When the isolated WCl5(thf) complex splitting into WCl5 and THF (thf: tetrahydrofuran) is calculated with PBE0-D3(BJ)//ωB97X-D3(BJ) (remark: not checked against measurements), the energy required to break the bond at T = 0 K is 1.03 eV.
When the gas-phase dissociation BCl2(StBu) → BCl2 + StBu is calculated with CCSD(T)//ωB97X-D3(BJ) (remark: not checked against measurements), the energy required to break the bond at T = 0 K is 4.41 eV.
We ran PBE0-D3(BJ)//ωB97X-D3(BJ) on the gas-phase dissociation CrO2H(NMe2) → Cr(O)H(NMe2) + O (remark: not checked against measurements; the double hybrid and the other functionals disagree) and found that its energy required to break the bond at T = 0 K is 4.88 eV.
When the gas-phase dissociation PCl2(hmds) → PCl2 + hmds (hmds: bis(trimethylsilyl)amido) is calculated with PBE0-D3(BJ)//ωB97X-D3(BJ) (remark: not checked against measurements), the energy required to break the bond at T = 0 K is 3.55 eV.
We ran CCSD(T)//ωB97X-D3(BJ) on the gas-phase dissociation Rh(SiH3)(CO)3 → Rh(CO)3 + SiH3 (remark: not checked against measurements) and found that its energy required to break the bond at T = 0 K is 2.93 eV.